Relaxed structures from a DFT study of these cases:
- a Ga vacancy with added H near the interface of Al2O3 on GaN(0001)
- a Ga vacancy near the interface of Al2O3 on GaN(0001)

They can include metastable forms and reference structures, such as a clean host or a free molecule. Learned potentials proposed many of the starting structures, and made any amorphous part.

A periodic cell (Al52Ga74H5N75O79), relaxed in r2SCAN:
285
Lattice="11.4785 0 0 -0.4415 11.47 0 -0.3313 -0.3754 23.6772" pbc="T T T"
N 7.861 5.5 0.042
N 0.793 10.092 0.034
N 8.741 2.46 0.106
N 2.526 4.008 0.089
N 10.954 4.791 0.117
N 6.964 8.556 0.149
N 6.539 0.178 0.226
N 0.337 1.693 0.184
N 4.75 6.266 0.162
N 1.686 7.067 0.247
N 3.906 9.369 0.187
N 10.046 7.835 0.29
N 9.152 10.89 0.281
Ga 5.159 1.487 0.67
Ga 2.159 2.197 0.699
Ga 7.356 3.74 0.669
Ga 4.314 4.474 0.75
Ga 2.545 10.63 0.738
Ga 8.3 0.737 0.842
Ga 10.475 3.015 0.758
Ga 1.223 5.249 0.794
Ga 9.578 6.007 0.796
Ga 6.555 6.753 0.766
Ga 3.485 7.576 0.809
Ga 0.344 8.362 0.824
Ga 5.671 9.833 0.817
Ga 10.965 11.343 0.786
Ga 8.685 9.085 0.878
N 5.189 1.455 2.662
N 2.115 2.215 2.67
N 10.504 2.985 2.712
N 7.398 3.741 2.672
N 4.311 4.502 2.714
N 1.231 5.276 2.739
N 9.615 6.026 2.749
N 6.532 6.799 2.728
N 3.441 7.573 2.75
N 2.544 10.635 2.705
N 10.956 11.389 2.731
N 8.288 0.706 2.77
N 0.359 8.342 2.762
N 8.725 9.102 2.802
N 5.653 9.869 2.756
Ga 3.436 0.951 3.334
Ga 0.356 1.713 3.348
Ga 5.644 3.228 3.33
Ga 6.51 0.199 3.362
Ga 8.73 2.498 3.363
Ga 2.552 3.989 3.355
Ga 10.946 4.761 3.377
Ga 7.843 5.511 3.351
Ga 4.766 6.285 3.354
Ga 1.678 7.056 3.385
Ga 10.062 7.815 3.377
Ga 6.958 8.581 3.396
Ga 3.874 9.368 3.359
Ga 0.798 10.126 3.389
Ga 9.18 10.899 3.382
N 6.52 0.201 5.314
N 3.428 0.96 5.296
N 0.352 1.718 5.306
N 8.744 2.49 5.321
N 5.647 3.244 5.294
N 2.545 4.002 5.316
N 10.949 4.766 5.331
N 7.852 5.535 5.306
N 4.764 6.308 5.31
N 1.67 7.06 5.337
N 10.066 7.827 5.329
N 6.968 8.606 5.34
N 3.874 9.373 5.312
N 0.788 10.128 5.335
N 9.184 10.904 5.327
Ga 5.19 1.468 5.946
Ga 7.411 3.757 5.948
Ga 4.318 4.518 5.927
Ga 9.618 6.04 5.948
Ga 6.536 6.814 5.946
Ga 3.439 7.586 5.945
Ga 11.387 -0.057 5.967
Ga 8.291 0.702 5.955
Ga 2.107 2.222 5.971
Ga 10.512 2.983 5.975
Ga 1.229 5.277 5.982
Ga 0.348 8.342 5.967
Ga 8.749 9.116 5.952
Ga 5.639 9.889 5.954
Ga 2.555 10.65 5.951
N -0.085 -0.051 7.914
N 8.294 0.697 7.909
N 5.179 1.478 7.894
N 2.1 2.229 7.933
N 10.523 2.982 7.937
N 7.421 3.768 7.897
N 4.315 4.538 7.873
N 9.616 6.04 7.894
N 6.55 6.84 7.891
N 3.432 7.6 7.895
N 0.348 8.348 7.928
N 8.765 9.128 7.897
N 5.637 9.906 7.903
N 2.554 10.66 7.894
N 1.221 5.288 7.954
Ga 8.742 2.479 8.538
Ga 5.642 3.263 8.504
Ga 4.778 6.327 8.491
Ga 6.989 8.643 8.509
Ga 3.868 9.389 8.538
Ga 6.516 0.229 8.551
Ga 3.426 0.962 8.585
Ga 0.352 1.699 8.629
Ga 2.574 4.007 8.553
Ga 10.911 4.776 8.581
Ga 7.855 5.555 8.557
Ga 1.679 7.086 8.552
Ga 10.061 7.819 8.556
Ga 0.794 10.137 8.559
Ga 9.198 10.91 8.567
N 5.643 3.291 10.426
N 4.797 6.353 10.413
N 9.879 7.733 10.446
N 6.992 8.7 10.438
N 0.861 10.289 10.442
N 6.495 0.278 10.499
N 3.414 0.976 10.539
N 8.743 2.48 10.475
N 2.601 4.016 10.517
N 7.824 5.556 10.515
N 1.752 7.028 10.526
N 3.864 9.405 10.483
N 9.222 10.921 10.518
N 0.349 1.687 10.621
N 10.882 4.774 10.556
H 1.057 7.684 10.899
Ga 1.216 5.244 11.05
Ga 7.402 3.745 11.06
Ga 4.387 4.587 11.078
Ga 6.534 6.898 11.077
Ga 3.518 7.622 11.114
Ga 8.797 9.151 11.113
Ga 5.645 9.956 11.064
Ga 8.287 0.7 11.173
Ga 5.166 1.557 11.173
Ga 2.127 2.249 11.227
Ga 10.47 2.961 11.153
Ga 2.553 10.647 11.225
Ga -0.064 -0.18 11.298
Ga 9.562 6.046 11.315
H 8.314 0.636 12.705
O 6.635 7.402 12.836
O 4.82 1.971 12.934
O 7.324 3.393 12.881
O 4.778 4.795 12.916
O 1.085 5.061 12.867
O 3.902 7.501 12.902
O 9.107 8.984 12.924
O 5.368 9.979 12.878
O 1.834 2.497 13.069
O 10.38 3.021 13.079
O 9.035 6.111 13.138
O -0.198 10.768 13.076
O 2.596 10.89 13.094
O 0.203 7.859 13.5
Al 8.197 7.69 13.693
Al 5.611 3.332 13.752
Al 0.478 3.623 13.825
Al 5.333 8.357 13.82
Al 8.722 2.897 13.894
Al 4.021 6.06 13.945
Al 4.198 10.851 13.929
Al 0.825 6.381 14.029
Al 10.664 9.242 13.996
Al 1.602 -0.227 14.314
Al 2.82 2.472 14.57
O 8.644 1.317 14.744
O 2.444 6.156 14.807
O -0.322 5.181 14.851
Al 9.3 5.71 14.939
O 6.968 8.618 14.871
O 5.507 0.461 15.003
O 4.122 3.644 15.008
O 4.257 9.396 14.969
O 0.377 0.883 15.112
O 5.105 6.854 15.056
O 9.492 7.557 15.149
O 3.003 0.82 15.246
O 6.636 2.958 15.233
O 8.959 3.986 15.214
O 9.481 10.222 15.207
O 0.779 9.807 15.303
Al 10.136 0.488 15.363
O 1.347 3.199 15.406
Al 7.01 1.151 15.582
O 7.491 5.891 15.714
Al 7.993 9.62 15.944
Al 6.506 7.31 16.144
Al 7.445 4.183 16.329
Al 4.477 0.839 16.494
Al 2.402 6.467 16.547
O 7.267 11.082 16.54
Al 0.605 1.96 16.637
Al -0.186 5.002 16.642
Al 4.347 3.969 16.747
Al 4.047 9.136 16.656
O 10.32 1.364 16.875
O 2.55 8.204 16.858
Al 0.987 9.175 16.901
O 9.718 5.791 16.999
O 0.745 6.391 16.957
Al 9.593 7.579 17.03
O 7.952 8.283 17.129
O 6.135 1.41 17.201
O 3.814 2.373 17.287
O 5.918 4.491 17.409
O 5.302 8.033 17.354
O 10.784 8.857 17.424
O 3.95 10.741 17.446
O -0.085 3.497 17.536
O 3.248 5.215 17.455
O 8.493 3.78 17.804
Al 9.576 2.432 18.037
Al 7.149 0.347 18.066
O 1.503 1.384 18.115
O 1.563 9.866 18.502
Al 9.054 5.33 18.712
O 8.483 1.169 18.77
Al 3.288 2.317 18.969
O 9.695 7.215 19.022
Al 5.061 7.667 19.07
Al 10.266 9.276 19.105
Al 1.519 -0.018 19.22
Al 5.884 4.627 19.227
O 5.896 10.772 19.233
Al 4.078 10.647 19.346
O -0.636 10.997 19.307
Al 0.294 3.442 19.411
O 2.115 3.667 19.352
Al 2.921 5.31 19.386
O 3.74 8.805 19.434
O 8.679 10.104 19.359
O 10.557 2.164 19.535
O 10.696 4.937 19.489
O 4.644 6.006 19.461
O 1.675 6.636 19.483
O 3.39 0.606 19.606
Al 9.85 0.472 19.681
O 4.79 3.264 19.689
O 7.53 5.2 19.72
Al 1.937 8.44 19.657
Al -0.194 6.656 19.816
O 6.492 8.077 19.941
Al 7.106 9.669 19.854
O 0.111 8.497 20.083
O 1.569 -0.271 21.146
O 0.532 3.601 21.33
O 3.035 5.124 21.313
O 3.975 10.624 21.325
O 9.311 0.616 21.416
O 6.723 2.077 21.352
O 5.804 4.762 21.538
O 2.033 8.655 21.479
O 3.397 2.281 21.568
Al 5.23 2.932 21.559
O 8.957 3.851 21.586
O 10.791 6.319 21.566
O 7.231 9.752 21.629
Al 3.162 0.456 21.674
Al 7.601 5.127 21.652
O 8.02 6.916 21.732
O 10.022 9.26 21.747
O 4.825 7.643 21.752
Al 0.467 9.593 21.759
Al 8.344 2.125 21.89
Al 2.23 3.634 21.878
Al 10.604 4.519 21.904
Al 6.627 8.064 21.884
Al 4.474 5.893 21.97
Al 3.662 9.006 22.006
Al 9.63 7.523 22.138
Al 8.753 10.468 22.139
H -0.011 1.299 22.84
H 6.241 -0.225 22.881
H 1.35 6.718 22.904
N 3.092 0.513 23.654
N 5.259 2.868 23.654

A periodic cell (Al52Ga74H5N75O79, charge +2), relaxed in r2SCAN:
285
Lattice="11.4785 0 0 -0.4415 11.47 0 -0.3313 -0.3754 23.6772" pbc="T T T"
N 7.846 5.499 0.044
N 0.784 10.088 0.033
N 8.728 2.461 0.111
N 2.517 4.013 0.067
N 10.938 4.79 0.114
N 6.527 0.177 0.227
N 0.325 1.692 0.182
N 4.734 6.267 0.165
N 1.672 7.066 0.248
N 6.95 8.555 0.152
N 3.892 9.366 0.184
N 10.029 7.836 0.302
N 9.141 10.892 0.287
Ga 5.146 1.488 0.664
Ga 2.147 2.203 0.683
Ga 7.342 3.741 0.669
Ga 4.296 4.474 0.742
Ga 2.532 10.632 0.731
Ga 8.287 0.738 0.842
Ga 10.464 3.015 0.756
Ga 1.209 5.247 0.783
Ga 9.563 6.006 0.795
Ga 6.539 6.754 0.765
Ga 3.468 7.576 0.809
Ga 0.33 8.361 0.824
Ga 5.655 9.833 0.812
Ga 10.957 11.342 0.783
Ga 8.669 9.088 0.882
N 5.181 1.448 2.661
N 2.108 2.21 2.661
N 10.498 2.978 2.713
N 7.391 3.734 2.676
N 4.303 4.495 2.71
N 1.224 5.269 2.733
N 6.525 6.792 2.73
N 2.537 10.628 2.702
N 10.951 11.382 2.731
N 8.282 0.701 2.772
N 9.609 6.019 2.751
N 3.434 7.566 2.75
N 0.351 8.335 2.763
N 8.719 9.096 2.807
N 5.646 9.861 2.754
Ga 3.426 0.944 3.327
Ga 0.352 1.705 3.345
Ga 5.636 3.221 3.326
Ga 6.504 0.191 3.358
Ga 8.726 2.491 3.363
Ga 2.543 3.981 3.35
Ga 10.941 4.753 3.375
Ga 7.838 5.505 3.352
Ga 4.759 6.277 3.351
Ga 1.67 7.047 3.382
Ga 10.057 7.807 3.377
Ga 6.952 8.573 3.394
Ga 3.867 9.361 3.355
Ga 0.792 10.116 3.386
Ga 9.177 10.892 3.38
N 6.52 0.188 5.31
N 3.424 0.948 5.29
N 0.351 1.704 5.306
N 8.744 2.478 5.322
N 5.643 3.233 5.291
N 2.54 3.992 5.313
N 10.948 4.753 5.331
N 7.851 5.522 5.308
N 4.761 6.295 5.309
N 1.667 7.047 5.334
N 10.066 7.811 5.333
N 6.969 8.591 5.339
N 3.873 9.36 5.308
N 0.787 10.111 5.335
N 9.184 10.889 5.328
Ga 5.185 1.456 5.938
Ga 7.407 3.745 5.945
Ga 4.31 4.508 5.927
Ga 6.531 6.802 5.945
Ga 3.432 7.577 5.944
Ga 5.637 9.876 5.947
Ga 2.553 10.639 5.946
Ga 11.388 -0.071 5.966
Ga 8.29 0.69 5.951
Ga 2.104 2.214 5.97
Ga 10.512 2.973 5.976
Ga 1.224 5.269 5.985
Ga 9.615 6.025 5.954
Ga 0.348 8.326 5.971
Ga 8.748 9.102 5.953
N -0.075 -0.08 7.915
N 8.305 0.674 7.903
N 5.184 1.457 7.884
N 2.103 2.216 7.934
N 10.528 2.961 7.939
N 7.422 3.746 7.894
N 4.312 4.521 7.874
N 9.621 6.013 7.903
N 6.554 6.82 7.892
N 3.436 7.586 7.891
N 0.359 8.319 7.936
N 8.777 9.103 7.9
N 5.648 9.887 7.895
N 2.559 10.64 7.889
N 1.22 5.27 7.953
Ga 6.525 0.208 8.541
Ga 8.746 2.457 8.533
Ga 5.642 3.241 8.494
Ga 4.777 6.31 8.487
Ga 6.998 8.624 8.509
Ga 3.88 9.373 8.529
Ga 3.43 0.941 8.572
Ga 0.357 1.673 8.626
Ga 2.568 3.997 8.564
Ga 10.923 4.753 8.596
Ga 7.857 5.532 8.556
Ga 1.689 7.061 8.605
Ga 10.072 7.789 8.569
Ga 0.806 10.107 8.565
Ga 9.207 10.885 8.569
N 5.639 3.264 10.413
N 4.81 6.331 10.409
N 7.005 8.686 10.439
N 6.506 0.263 10.483
N 3.414 0.958 10.523
N 8.742 2.456 10.465
N 2.595 4 10.532
N 7.814 5.531 10.517
N 1.815 6.968 10.523
N 9.876 7.692 10.457
N 3.885 9.4 10.47
N 0.879 10.262 10.451
N 9.232 10.894 10.518
N 0.35 1.644 10.616
N 10.89 4.743 10.577
Ga 7.395 3.715 11.059
Ga 4.387 4.565 11.069
Ga 1.209 5.269 11.114
Ga 6.541 6.894 11.085
Ga 3.504 7.626 11.102
Ga 8.81 9.13 11.121
Ga 5.657 9.95 11.068
Ga 8.292 0.68 11.176
Ga 5.172 1.529 11.159
Ga 2.118 2.222 11.22
Ga 10.466 2.924 11.15
Ga 2.571 10.63 11.222
Ga 9.555 6.006 11.318
Ga -0.505 11.253 11.316
H 0.636 7.947 12.633
H 8.328 0.598 12.706
O 6.652 7.424 12.835
O 4.817 1.896 12.925
O 7.311 3.331 12.866
O 4.842 4.76 12.895
O 1.082 5.056 12.93
O 3.976 7.534 12.87
O 9.152 8.967 12.937
O 5.378 10.027 12.879
O 1.814 2.442 13.052
O 10.361 2.954 13.067
O 9.03 6.114 13.141
O -0.2 10.698 13.092
O 2.581 10.85 13.088
O 0.259 7.765 13.506
Al 5.602 3.269 13.748
Al 8.204 7.692 13.693
Al 0.456 3.569 13.8
Al 5.359 8.415 13.819
Al 8.704 2.868 13.891
Al 4.154 6.078 13.872
Al 4.189 10.903 13.93
Al 10.6 9.257 14.121
Al 0.883 6.257 14.286
Al 1.151 11.202 14.322
Al 2.808 2.425 14.549
O 2.62 6.104 14.727
O 8.626 1.301 14.754
O -0.395 5.032 14.804
Al 9.305 5.683 14.919
O 7.004 8.646 14.864
O 5.508 0.477 15.03
O 4.126 3.563 14.984
O 5.162 6.879 15.045
O 4.272 9.426 14.968
O 9.607 7.585 15.117
O 0.388 0.834 15.16
O 3.009 0.766 15.224
O 6.624 2.956 15.234
O 8.9 3.982 15.194
O 0.725 9.718 15.268
O 9.463 10.257 15.262
Al 10.131 0.53 15.392
O 1.35 3.17 15.374
Al 7.002 1.167 15.611
O 7.553 5.937 15.739
Al 7.968 9.662 15.973
Al 6.533 7.338 16.149
Al 7.423 4.201 16.31
O 0.793 6.494 16.332
Al 2.537 6.504 16.44
Al 4.471 0.849 16.509
Al -0.133 5.019 16.587
O 7.237 11.103 16.579
Al 0.62 1.998 16.657
Al 4.318 3.949 16.716
Al 4.081 9.172 16.661
O 10.309 1.501 16.846
O 2.594 8.216 16.852
Al 1.002 9.143 16.89
O 9.815 5.816 17.01
Al 9.607 7.589 17.011
O 7.978 8.293 17.11
O 6.12 1.445 17.226
O 3.779 2.369 17.288
O 5.887 4.51 17.369
O 3.193 5.203 17.416
O 5.325 8.056 17.352
O 10.816 8.818 17.443
O 3.955 10.758 17.463
O 0.063 3.594 17.553
O 8.489 3.828 17.788
Al 7.107 0.366 18.099
O 1.492 1.391 18.13
Al 9.5 2.444 18.063
O 1.556 9.863 18.483
Al 9.049 5.355 18.718
O 8.462 1.171 18.783
Al 3.289 2.321 18.985
O 9.668 7.221 19.032
Al 5.057 7.675 19.067
Al 10.254 9.283 19.107
Al 1.512 -0.02 19.214
Al 5.866 4.637 19.194
O 1.596 6.639 19.337
O 5.88 10.778 19.26
O -0.648 11.006 19.282
Al 0.293 3.461 19.41
O 2.127 3.672 19.392
Al 2.892 5.327 19.359
O 4.616 6.01 19.415
O 3.725 8.8 19.427
O 8.669 10.111 19.357
Al 4.065 10.645 19.366
O 10.539 2.19 19.505
O 10.67 4.947 19.52
O 3.379 0.605 19.613
Al 1.917 8.441 19.638
Al 9.848 0.483 19.685
O 4.799 3.263 19.674
O 7.506 5.208 19.709
Al -0.241 6.671 19.853
O 6.485 8.083 19.94
Al 7.098 9.677 19.865
O 0.095 8.506 20.092
O 1.559 -0.287 21.138
O 0.512 3.602 21.326
O 2.995 5.178 21.294
O 3.953 10.615 21.327
O 9.311 0.626 21.418
O 6.709 2.07 21.358
Al 5.222 2.936 21.545
O 5.776 4.769 21.538
O 2.021 8.62 21.464
O 3.394 2.293 21.558
O 8.932 3.855 21.584
Al 7.575 5.13 21.642
O 10.779 6.332 21.59
O 7.223 9.754 21.637
Al 3.148 0.459 21.666
O 8.004 6.915 21.735
O 4.816 7.641 21.746
Al 2.218 3.653 21.842
O 10.007 9.262 21.753
Al 0.457 9.581 21.757
Al 8.331 2.129 21.893
Al 10.583 4.52 21.894
Al 6.615 8.065 21.883
Al 4.451 5.9 21.973
Al 3.644 8.996 22
Al 8.745 10.475 22.142
Al 9.606 7.531 22.152
H -0.029 1.3 22.837
H 6.229 -0.222 22.882
H 1.338 6.722 22.905
N 3.08 0.515 23.648
N 5.25 2.867 23.656

A periodic cell (Al52Ga74H5N75O79, net moment 2 μB), relaxed in r2SCAN:
285
Lattice="11.4785 0 0 -0.4415 11.47 0 -0.3313 -0.3754 23.6772" pbc="T T T"
N 7.853 5.497 0.037
N 0.789 10.086 0.029
N 8.736 2.457 0.108
N 2.522 4.011 0.069
N 10.946 4.786 0.119
N 6.955 8.554 0.148
N 6.533 0.175 0.224
N 0.331 1.69 0.183
N 4.739 6.266 0.165
N 1.677 7.065 0.249
N 3.896 9.365 0.184
N 10.035 7.834 0.299
N 9.147 10.889 0.285
Ga 5.153 1.485 0.671
Ga 2.152 2.201 0.695
Ga 7.35 3.738 0.676
Ga 2.538 10.63 0.74
Ga 8.293 0.735 0.849
Ga 10.47 3.011 0.767
Ga 4.305 4.471 0.752
Ga 1.217 5.245 0.796
Ga 9.569 6.003 0.805
Ga 6.546 6.75 0.772
Ga 3.473 7.574 0.82
Ga 0.336 8.358 0.834
Ga 5.662 9.831 0.821
Ga 10.962 11.34 0.791
Ga 8.675 9.084 0.889
N 5.181 1.451 2.657
N 2.108 2.214 2.663
N 10.497 2.98 2.715
N 7.39 3.736 2.672
N 4.302 4.498 2.711
N 1.224 5.271 2.736
N 6.523 6.793 2.728
N 2.537 10.631 2.702
N 10.951 11.384 2.732
N 8.282 0.701 2.772
N 9.607 6.02 2.752
N 3.433 7.569 2.752
N 0.35 8.337 2.765
N 8.717 9.097 2.807
N 5.645 9.863 2.755
Ga 3.427 0.949 3.335
Ga 5.634 3.225 3.334
Ga 6.502 0.193 3.364
Ga 0.351 1.709 3.353
Ga 8.723 2.494 3.369
Ga 2.543 3.987 3.362
Ga 10.94 4.756 3.386
Ga 7.834 5.506 3.36
Ga 4.757 6.28 3.363
Ga 1.669 7.05 3.393
Ga 10.055 7.809 3.389
Ga 6.949 8.575 3.403
Ga 3.866 9.363 3.366
Ga 0.792 10.12 3.397
Ga 9.174 10.893 3.388
N 6.514 0.192 5.311
N 3.421 0.955 5.291
N 0.347 1.711 5.308
N 8.739 2.482 5.324
N 5.638 3.238 5.292
N 2.535 3.999 5.318
N 10.944 4.759 5.335
N 7.843 5.527 5.309
N 4.754 6.301 5.314
N 1.662 7.052 5.337
N 10.06 7.815 5.337
N 6.961 8.596 5.342
N 3.867 9.364 5.312
N 0.782 10.117 5.338
N 9.179 10.893 5.33
Ga 5.183 1.46 5.943
Ga 4.307 4.513 5.936
Ga 11.384 -0.066 5.969
Ga 8.286 0.693 5.956
Ga 2.102 2.219 5.977
Ga 10.508 2.978 5.981
Ga 7.402 3.749 5.95
Ga 1.222 5.277 6.002
Ga 9.609 6.026 5.959
Ga 6.526 6.804 5.954
Ga 3.425 7.578 5.962
Ga 0.346 8.328 5.981
Ga 8.741 9.104 5.959
Ga 5.631 9.879 5.956
Ga 2.552 10.644 5.952
N -0.085 -0.069 7.916
N 8.295 0.682 7.908
N 5.176 1.466 7.887
N 2.095 2.224 7.938
N 10.518 2.971 7.943
N 7.41 3.753 7.897
N 4.303 4.529 7.88
N 9.609 6.021 7.904
N 6.542 6.826 7.898
N 3.419 7.593 7.904
N 0.348 8.329 7.937
N 8.763 9.11 7.905
N 5.636 9.894 7.901
N 2.551 10.651 7.89
N 1.212 5.286 7.963
Ga 6.513 0.216 8.543
Ga 8.736 2.467 8.532
Ga 5.629 3.25 8.498
Ga 4.762 6.322 8.499
Ga 10.069 7.8 8.538
Ga 6.983 8.63 8.512
Ga 3.864 9.378 8.535
Ga 0.796 10.11 8.535
Ga 3.422 0.95 8.573
Ga 0.348 1.684 8.623
Ga 2.555 4.011 8.571
Ga 10.916 4.767 8.596
Ga 7.845 5.539 8.558
Ga 9.198 10.892 8.565
Ga 1.669 7.08 8.655
N 5.629 3.266 10.423
N 4.797 6.341 10.421
N 9.835 7.688 10.446
N 6.995 8.686 10.447
N 0.877 10.312 10.439
N 6.497 0.264 10.489
N 3.411 0.961 10.528
N 8.737 2.465 10.469
N 2.584 4.005 10.538
N 7.813 5.531 10.524
N 3.872 9.398 10.479
N 9.223 10.902 10.522
N 0.343 1.654 10.62
N 10.892 4.751 10.58
N 1.729 7.042 10.572
Ga 10.47 2.937 11.132
Ga 7.384 3.72 11.051
Ga 4.375 4.575 11.056
Ga 1.224 5.303 11.093
Ga 6.523 6.885 11.072
Ga 3.461 7.609 11.09
Ga 8.774 9.147 11.113
Ga 5.642 9.94 11.051
Ga 8.28 0.688 11.165
Ga 5.159 1.534 11.153
Ga 2.12 2.237 11.199
Ga 2.591 10.642 11.211
Ga -0.082 -0.18 11.308
Ga 9.543 5.976 11.299
H 0.617 7.879 12.579
H 8.332 0.615 12.699
O 6.649 7.413 12.836
O 4.818 1.881 12.941
O 7.308 3.334 12.871
O 4.831 4.752 12.903
O 1.083 5.041 12.923
O 3.974 7.54 12.871
O 9.155 8.961 12.929
O 5.391 10.029 12.877
O 1.816 2.426 13.05
O 10.365 2.949 13.069
O 9.031 6.109 13.141
O -0.199 10.695 13.082
O 2.586 10.852 13.095
O 0.27 7.759 13.481
Al 5.601 3.267 13.741
Al 8.204 7.684 13.673
Al 0.467 3.558 13.782
Al 5.356 8.413 13.799
Al 8.71 2.864 13.876
Al 4.151 6.084 13.86
Al 4.202 10.906 13.917
Al 10.608 9.252 14.091
Al 0.885 6.246 14.255
Al 1.156 11.195 14.306
Al 2.816 2.417 14.534
O 2.615 6.099 14.723
O 8.625 1.302 14.758
O -0.392 5.036 14.806
Al 9.308 5.678 14.905
O 7.007 8.638 14.86
O 5.508 0.468 15.042
O 4.126 3.549 14.996
O 4.28 9.427 14.964
O 0.391 0.825 15.149
O 5.154 6.872 15.052
O 9.614 7.578 15.114
O 3.005 0.77 15.241
O 6.617 2.954 15.242
O 8.899 3.978 15.188
O 0.73 9.71 15.261
O 9.468 10.252 15.25
Al 10.134 0.524 15.377
O 1.353 3.164 15.368
Al 7 1.168 15.61
O 7.555 5.931 15.746
Al 7.974 9.655 15.961
Al 6.533 7.334 16.137
Al 7.427 4.195 16.309
O 0.798 6.49 16.357
Al 2.54 6.498 16.432
Al 4.467 0.847 16.512
Al 0.628 1.986 16.641
Al -0.131 5.016 16.584
O 7.242 11.093 16.575
Al 4.325 3.941 16.72
Al 4.088 9.169 16.652
O 10.314 1.49 16.836
O 2.602 8.211 16.845
Al 1.006 9.133 16.881
O 9.817 5.814 17.014
Al 9.615 7.587 16.995
O 7.987 8.291 17.105
O 6.126 1.437 17.231
O 3.791 2.365 17.312
O 5.894 4.501 17.38
O 3.202 5.202 17.414
O 5.335 8.058 17.35
O 10.82 8.815 17.441
O 0.059 3.582 17.544
O 3.961 10.751 17.464
O 8.498 3.821 17.786
Al 7.119 0.357 18.094
O 1.479 1.37 18.112
Al 9.517 2.441 18.053
O 1.56 9.854 18.477
Al 9.059 5.352 18.714
O 8.475 1.166 18.773
Al 3.328 2.327 19.017
O 9.676 7.225 19.037
Al 5.063 7.672 19.063
Al 10.255 9.267 19.11
Al 1.515 -0.026 19.205
Al 5.88 4.637 19.206
O 1.609 6.635 19.342
O 8.671 10.105 19.345
O 5.888 10.774 19.259
O -0.644 10.992 19.288
Al 0.304 3.457 19.402
O 2.137 3.667 19.377
Al 2.902 5.323 19.356
O 4.625 6.007 19.408
O 3.73 8.796 19.42
Al 4.071 10.64 19.364
O 10.55 2.184 19.502
O 10.687 4.948 19.5
O 3.385 0.6 19.606
Al 1.925 8.438 19.638
Al 9.855 0.476 19.681
O 4.819 3.262 19.689
O 7.522 5.206 19.71
Al -0.232 6.666 19.852
O 6.491 8.078 19.937
Al 7.105 9.67 19.864
O 0.106 8.498 20.091
O 1.566 -0.292 21.131
O 6.726 2.075 21.347
O 0.523 3.607 21.318
O 3.009 5.169 21.289
O 3.957 10.61 21.321
O 9.317 0.619 21.412
O 3.394 2.288 21.541
O 5.788 4.775 21.532
O 2.03 8.62 21.461
Al 5.24 2.935 21.572
O 8.948 3.852 21.581
O 10.783 6.323 21.585
O 7.232 9.751 21.632
Al 3.151 0.454 21.675
Al 7.589 5.128 21.658
O 8.013 6.916 21.729
O 4.82 7.639 21.739
O 10.012 9.257 21.742
Al 0.465 9.579 21.762
Al 8.342 2.126 21.901
Al 2.226 3.651 21.856
Al 10.595 4.514 21.912
Al 6.621 8.063 21.892
Al 4.458 5.898 21.983
Al 3.65 8.993 22.01
Al 8.752 10.471 22.147
Al 9.614 7.526 22.156
H -0.022 1.297 22.839
H 6.238 -0.227 22.88
H 1.344 6.718 22.907
N 3.085 0.514 23.644
N 5.253 2.867 23.646
